First-principles data

ωB97M-V//r2SCAN+rVV10 predicts that the reaction [C6H6N]* + HfCl4 → Cl* + [C6H6N]HfCl3 at a full inhibitor layer of aniline (bound by aniline + OH* → C6H6N* + H2O; 4.6 per nm²) on OH-covered m-HfO₂(1̄11) (terminal hydroxyls: 2.3 nm⁻², bridging hydroxyls: 2.3 nm⁻²) (slab cell with a surface area of 1.31 nm²) (remark: not checked against measurements) has a reaction energy (from the separated reactants to the adsorbed products) of -0.38 eV and a reaction energy (from the separated reactants to the separated products) of 0.47 eV.
optB88-vdW//r2SCAN+rVV10 gives the reaction Hf(NMe2)4 → Hf(NMe2)3* + NMe2* (Hf(NMe2)4 = tetrakis(dimethylamido)hafnium) at a full inhibitor layer of aniline (bound by aniline → C6H6N* + ½ H2; 3.5 per nm²) on W(110) + (2×1)-O(3-fold hollow) at θ = 1/2 (slab cell with a surface area of 1.70 nm²) (remark: not checked against measurements; the inhibitors move aside, over an unknown barrier) a reaction energy (from the separated reactants to the adsorbed products) of 0.55 eV.
rev-vdW-DF2//r2SCAN+rVV10 gives the reaction [O]* + MoOF4 → F* + [O]MoOF3* at a full inhibitor layer of acetic acid (bound by AcOH → C2H3O* + O* + ½ H2; 3.9 per nm²) on clean Mo(110) surface (slab cell with a surface area of 1.54 nm²) (remark: not checked against measurements; what leaves is a radical) a reaction energy (from the separated reactants to the separated products) of 3.88 eV.
rev-vdW-DF2//r2SCAN+rVV10 predicts that the reaction [C2H3O2]* + CoCp(CO)2 → [C2H3O2]Co(C5H5)(CO)* + CO (CoCp(CO)2 = dicarbonyl(cyclopentadienyl)cobalt) at a full inhibitor layer of acetic acid (bound by AcOH + OH* → C2H3O2* + H2O; 3.4 per nm²) on amorphous SiO₂ with 4.1 OH/nm² (slab cell with a surface area of 1.45 nm²) (remark: not checked against measurements; one patch of a glass that a learned potential made; the slab has a lower form) has a reaction energy (from the separated reactants to the adsorbed products) of 1.28 eV and a reaction energy (from the separated reactants to the separated products) of 1.65 eV.